First-principles data

Crystal & Symmetry & Case & Functional & Remark & Result & experiment \\
\hline
BaF$_6$ & I4$_1$/amd & - & r2SCAN+rVV10 & - & energy of formation -1.76 eV per atom & - \\
BrPr & P6$_3$/mmc & - & PBEsol, fully quasi-harmonic & - & mean linear thermal expansion at 300 K in the full quasi-harmonic approximation by PBEsol 26.9 10⁻⁶/K & - \\
LaCoH3 & Pm-3m & - & DFT-r2SCAN & - & density 6.66 g/cm³; cohesive energy 3.53 eV/atom; states at Fermi level 0.395 per eV per atom & - \\
AlCa$_2$GaSi$_2$ & P$\bar{6}$m2 & - & anisotropic Eliashberg theory in PBEsol & - & superconducting temperature by anisotropic Eliashberg theory 2.5 K & - \\
AlNi$_2$Si$_3$ & P$\bar{4}$m2 & - & DFT-r2SCAN & - & density 4.78 g/cm³; energy above competing phases -27 meV/atom; cohesive energy 4.96 eV/atom; states at Fermi level 0.17 per eV per atom & - \\
CdCN2 & R-3m & - & r2SCAN+D4 & - & static permittivity 10.8 & - \\
AsLiTe$_2$ & R$\bar{3}$m & - & HSE06+D3 & without LO-TO splitting & top optical phonon 276 cm⁻¹ & - \\
CaGeP$_2$S$_6$ & P2$_1$/c & - & r2SCAN+rVV10 & - & density 2.82 g/cm³; energy above competing phases 28 meV/atom; cohesive energy 3.94 eV/atom & - \\
ILa$_2$Pt$_2$ & P6$_3$/mmc & - & r2SCAN+rVV10 & - & density 8.93 g/cm³; energy above competing phases 160 meV/atom; cohesive energy 5.63 eV/atom; states at Fermi level 1.18 per eV per atom & - \\
Bi$_5$La$_3$Li & P6$_3$/mcm & - & DFT-PBEsol & - & net moment 0.00 μB per atom & - \\
TeTl & P$\bar{3}$m1 & - & r2SCAN with spin-orbit coupling & - & band gap by r2SCAN with spin-orbit coupling 0.00 eV; topological band gap by r2SCAN 0.00 eV & - \\
Be$_2$LiPt & F$\bar{4}$3m & - & DFT-r2SCAN & - & net moment 0.00 μB per atom & - \\
A15 Zr3Au & Pm-3n & - & r2SCAN, from the Fermi surface & - & mean plasma frequency 3.65 eV & - \\
BrF$_2$Rb & C2/m & - & r2SCAN+rVV10 & - & energy of formation -1.90 eV per atom & - \\
Cl$_3$PbRb & Cmcm & - & DD-r2SCANH with spin-orbit coupling & - & calculated band gap 4.58 eV & - \\
Al$_3$Pd$_2$Sr & P6/mmm & - & DFT-r2SCAN & - & energy of formation -0.71 eV per atom & - \\
Li$_4$N$_6$Sr$_3$Ti$_2$ & C2/m & - & DFT-r2SCAN & - & density 3.80 g/cm³; energy above competing phases 57 meV/atom; cohesive energy 4.42 eV/atom & - \\
AsBaRb & F$\bar{4}$3m & - & DFT-HSE06 & - & calculated band gap 1.42 eV & - \\
H$_2$HgPd$_2$ & I4/mmm & - & DFT-PBEsol & - & density 12.54 g/cm³; states at Fermi level 0.20 per eV per atom & - \\
Cu$_2$S$_2$Tl & I4/mmm & - & r2SCAN, from the Fermi surface & - & mean plasma frequency 2.91 eV & - \\
HHgSbSr & P3m1 & - & DFT-r2SCAN & - & calculated band gap 0.53 eV & - \\
Mn$_3$O$_6$W & R3 & - & r2SCAN+U & - & net moment 0.50 μB per atom & - \\
YNbCo2Ge4 & Immm & - & r2SCAN, from the Fermi surface & - & mean plasma frequency 2.58 eV & - \\
hollandite O$_2$Ti & I4/m & temperature: 300 & Boltzmann equation in r2SCAN & - & mean lattice thermal conductivity in r2SCAN at 300 K 5.6 W/(m K); lattice thermal conductivity in its worst direction at 300 K by the Boltzmann equation in r2SCAN 4.00 W/(m K); ratio of the best direction's lattice thermal conductivity to the worst's at 300 K by the Boltzmann equation in r2SCAN 2.20; mean width of the phonons, as a share of their frequency, at 300 K by the Boltzmann equation in r2SCAN 4.6 %; share of the lattice thermal conductivity that is tunnelling between modes at 300 K by the Boltzmann equation in r2SCAN 11 % & O2Ti (phase not stated): thermal conductivity 8.4 W/(m K) (ceramic, 300 K, 2% porosity) \\
K5V3F20 & P21/c & - & r2SCAN+rVV10 & - & net moment 0.00 μB per atom & - \\
K$_2$O$_9$Si$_4$ & C2 & - & r2SCAN, of the electrons alone, at long wavelengths & - & refractive index 1.480; birefringence 0.003 & K2O9Si4 (amorphous): refractive index 1.495 (at 589 nm) \\
BeLi$_4$N$_4$Zn$_3$ & P$\bar{4}$3m & - & DFT-HSE06 & - & net moment 0.00 μB per atom & - \\
LuO$_4$P & P6$_2$22 & - & HSE06, on the structure from r2SCAN & - & electronic permittivity in HSE06 2.72 & - \\
K2SiTe4 & P-1 & - & r2SCAN+rVV10 & - & volume 37.7 Å³ per atom & - \\
Al$_2$CdTe$_4$ & I$\bar{4}$2m & - & DD-r2SCANH with spin-orbit coupling & - & calculated band gap 2.25 eV & - \\
LiUSiO5 & Cc & - & a switching path (energies and Berry phases in r2SCAN) & - & ideal switching field 26.5 MV/cm & - \\
Ba$_2$Br$_2$CrSe$_2$ & I4/mmm & - & r2SCAN+rVV10, averaged at 300 K & - & mean hole mass 1.92 mₑ & - \\